DFT results

Within ωB97X-D3(BJ), the gas-phase ligand exchange Sn(N(CH3)2)4 + SiH2Cl2 → Sn(N(CH3)2)3Cl + SiH2ClN(CH3)2 is found to have a d(Sn-N) for the reacting bond of reactant 1 of 2.01 Å, a MBO of the reacting Sn–N bond in reactant 1 of 0.87, a Hirshfeld atomic charge on tin in reactant 1 of 0.66 e, a reacting Si-Cl bond distance in reactant 2 of 2.04 Å, a Mayer bond order of the second reactant's reacting silicon–chlorine bond of 1.18 and a Hirshfeld charge of the silicon atom in the second reactant of 0.35 e.

the protolytic ligand substitution of SnCl4(g) with HN(CH3)2(g) that produces Sn(N(CH3)2)Cl3(g) and releases HCl(g) was studied in ωB97X-D3(BJ), where its new Sn–N bond length in the first product equals 1.98 Å, its first-product Mayer bond order for the newly created Sn–N bond equals 0.97, its Hirshfeld charge q(Sn) in the first product equals 0.58 e, its H-Cl bond length in the second product (bond formed by the reaction) equals 1.28 Å and its MBO of the newly formed H–Cl bond in product 2 equals 0.99.